{"formula": "Nb(110) whose terrace holds 4.9 Cl atoms per nm²", "case": "etch step *NbOCl2 + *Cl → NbOCl3(g) (the Nb is an adatom, and takes Cl from the terrace), 1.23 nm² supercell", "xc": "rev-vdW-DF2//r2SCAN+rVV10", "remark": "not checked against measurements; the initial surface has a lower form", "activation barrier [eV]": 0.13}
{"formula": "H-covered Ge(001)-2×1, strained by −1.5% in its plane", "case": "reaction H* + H* → H2(g) (recombinative desorption; both atoms leave one Ge atom) with both atoms from the first of two neighbouring top atoms that aren't dimerised (GeH-H and GeH-H), 2.48 nm² cell", "xc": "rev-vdW-DF2//r2SCAN+rVV10", "remark": "r2SCAN+rVV10 missed its lab check on barriers", "activation barrier [eV]": 1.49, "reverse barrier (from the adsorbed products) [eV]": 0.75}